Computed values

Q: What does vdW-DF2 give for the point defect B_C (site 1 of 3) in orthorhombic Y₄C₅ (Pbam, no. 55) (1-in-20 replacement) (remark: doubtful: the cells may differ in a second way, such as a distortion that only some of them made, so their differences needn't come from the stated change)?
A: The DOS within ~0.4 eV of E_F is 0.370 states/eV per atom.

Task: estimate the r²SCAN+rVV10 result for the point defect Vac_Zr× in tetragonal Ga₂Cu₂NiPdZr₂ (P4̄m2, no. 115) (32-atom simulation cell).
Answer: DOS within ~0.4 eV of E_F 0.453 states/eV per atom

Task: estimate the HSE03 result for the point defect Au_Pt (site 1 of 7) in monoclinic Pt₇Ru₅ (Cm, no. 8) (1-in-21 replacement).
Answer: DOS within ~0.4 eV of E_F 0.805 states/eV per atom

Task: estimate the HSE06 result for the point defect Bi_Cd in rhombohedral CdB₂GeO₆ (R3̄, no. 148) (1-in-4 replacement) (remark: doubtful: it includes the strain energy of another functional's geometry).
Answer: substitution energy 3.45 eV

Task: estimate the PBEsol result for P substituting for S in AgInGeS4 (I-4) (1 in 20).
Answer: substitution energy 1.76 eV

Task: estimate the HSE06 result for the (101̄1) surface plane of rhombohedral Bi₂BaLi₄ (R3̄m, no. 166) (12.4 Å slab).
Answer: ionization energy 3.38 eV

Q: What does PBEsol give for Pb substituting for Sb in Hf4SbAs2P (P-6m2) (1 in 4) (remark: doubtful)?
A: The substitution energy is 1.33 eV.

Q: What does r2SCAN give for the point defect Au_As× (site 1 of 2) in tetragonal AuSr₈As₅ (I4̄, no. 82) (28-atom simulation cell)?
A: The calculated largest gap near E_F is 0.850 eV and the calculated energy of the lowest unoccupied state relative to the highest occupied state is 0.000 eV.

Task: estimate the rVV10 result for the point defect Ir_Hf in 1T-hafnium ditelluride (1-in-9 replacement).
Answer: substitution energy 2.30 eV

Q: What does SevenNet-0 (machine-learned potential) give for the point defect Fe_Cr in trigonal CrHfAs (P31m, no. 157) (1-in-9 replacement)?
A: The substitution energy is -0.17 eV.

Q: What does SevenNet-l3i5 (machine-learned potential) give for the (100) surface plane of monoclinic AuAsO₃ (C2/m, no. 12) (7.3 Å slab)?
A: The surface formation energy is 0.49 J/m2.

Q: What does PET-OMat-S (machine-learned potential) give for Se substituting for S in Sc4InS2 (P21/m) (1 in 8)?
A: The substitution energy is 0.77 eV.